First-principles data

amorphous SiO$_{2}$ surface carrying 4.1 × 10¹⁴ OH/cm², band of the bend of OH bonded to Si (the higher in wavenumber of 2 such; one mode per cell) at the reacting site after the step O-H* + SiMe3(OEt) → O-SiMe2(OEt)* + CH4, A$_{cell}$ = 1.5 nm² by rev-vdW-DF2 (remark: such values missed their lab check in r2SCAN+rVV10; one small patch, and a learned potential made the glass; the product may have lower forms) => harmonic wavenumber 1207 cm^-1